PbCdCs₂F₆ (Fm-3m), V_Cs⁰ defect, 40-atom cell, from the pure elements by r2SCAN meta-GGA (remark: doubtful: it includes the strain energy of another functional's geometry) → formation energy 4.96 eV
Al₄CuIr (I422), Zn_Cu defect, 1 in 4 by DFT (PBE) → cell parameter a 6.125 Å, lattice constant c 4.981 Å, average nearest-neighbor distance at the 10-coordinate dopant site 2.644 Å, change in cell volume per atom 0.771 %
ZrSnMg₂O₆ (I4/m) by MACE-MPA-0 (machine-learned potential) → formation energy -2.38 eV per atom
GeSiN₂O (Cc) by PBE+D3(BJ) → calculated bandgap 4.00 eV
Al₂Ga₃Sb₅ (11-20) surface (R3m), 8.8 Å film by DFT (PBE) → mean nearest-neighbor separation 2.683 Å, distance between the top and bottom atomic planes of the slab 7.232 Å, smallest interatomic separation 2.669 Å
Ge3STe2 (Cm), neutral H interstitial, 24-atom cell by DFT (PBEsol) → calculated HOMO-LUMO energy gap ΔE_HL 0.000 eV
tin disulfide, 2D sheet by PBEsol+D3(BJ) → electron affinity 5.20 eV
Hf2N2ClBr (R3m) by MACE-MPA-0+D3(BJ) (machine-learned potential) → cell volume per atom 17.5 Å³ per atom
rhombohedral BiI3 (R-3), sheet, 1 layer by PBEsol+D3(BJ) → electron affinity 3.71 eV
hafnium silicon telluride (100) surface (P4/nmm), 7.3 Å film by r2SCAN meta-GGA (remark: doubtful) → electronic DOS in a window of about ±0.2 eV centered on the Fermi energy 0.304 states/eV per atom
MoWS₂Se₂ (Pm) by DFT-LDA (remark: doubtful) → average electron effective mass 0.56 m₀
HfSiS (P4/nmm), V_S⁰ defect, under -1% of biaxial strain in the (001) plane, 24-atom cell by DFT (PBEsol) → avg. 1NN radial relaxation around the defect (+ outward, − inward) -0.020 Å, greatest distance moved by any host atom 0.052 Å